First-principles data

crystal & space group & case & method & remark & lattice thermal conductivity along the c axis at 300 K [W/(m K)] \\
\hline
AlBN$_{2}$ & R3m & under uniaxial strain of -0.5% in the [0001] direction & DFT-PBEsol & doubtful & 39.47 \\